DFT results

DFT-HSE06 gives Fe2Co3Pt (space group P4mm, No. 99) (remark: doubtful: the cell isn't fully relaxed) an average volume per atom of 12.7 Å³/atom.
r2SCAN0+SOC gives SrNa2SiS3Se (space group Cm, No. 8) an average volume per atom of 23.0 Å³/atom.
DFT-PBEsol predicts that Mg4ZnCd3Ga4 (space group P-43m, No. 215) has an average volume per atom of 21.1 Å³/atom.
PET-OMat-S+D3(BJ) (machine-learned potential) predicts that CdI3 (space group C2, No. 5) (remark: doubtful: it relaxed to a cell whose proportions differ from the given one's by over 8%) has an average volume per atom of 40.6 Å³/atom.
rVV10 predicts that Li2TeIBr5 (space group Cm, No. 8) has an average volume per atom of 29.1 Å³/atom.
r2SCAN+rVV10 predicts that Y3LuNi4Sb4 (space group P-43m, No. 215) has an average volume per atom of 20.6 Å³/atom.
DFT-HSE06 predicts that Fe7Al2 (space group P-3m1, No. 164) (+2.4% biaxial strain in the (0001) plane) has an average volume per atom of 13.3 Å³/atom.
DFT-PBEsol gives Rb2ZnF6 (space group Fm-3m, No. 225) an average volume per atom of 16.7 Å³/atom.